{"formula": "Si dangling bond back-bonded to two C and one O near the SiO2/3C-SiC(001) interface", "case": "0.8 Å into the 3C-SiC from interface 1, total charge 0, reaction: Si• + H2 → Si-H + H", "xc": "r2SCAN+rVV10", "remark": "one path at one site in one model; the products have a lower arrangement; the same calculation in HSE06 missed its lab check", "formation energy of the final state from the neutral dangling bond and gas-phase H2 [eV]": 1.36}